DFT-PBE predicts that a (112̄0) slab of trigonal NbTaC (P3m1, #156) (4.7 Å thick film) has a work function of 3.07 eV.
DFT-PBE gives a sheet of GeSb2Se2Te2 (remark: doubtful) an electron affinity of 5.40 eV.
In the lab, NaI (Fm-3m) shows an ionisation energy of 7.26 eV (photoelectric threshold). DFT-PBE predicts that a (110) slab of rock salt NaI (4.5 Å thick film) (remark: doubtful: the cell isn't fully relaxed) has an ionization energy of 5.84 eV.
As measured, the (110) surface of GaSb (F-43m) has an ionisation energy of 4.76 eV (single crystal, (110) face, photoelectric threshold). DFT-r2SCAN predicts that a (110) slab of zinc blende GaSb (F4̄3m, #216) (13.0 Å thick film) has an ionization energy of 4.68 eV.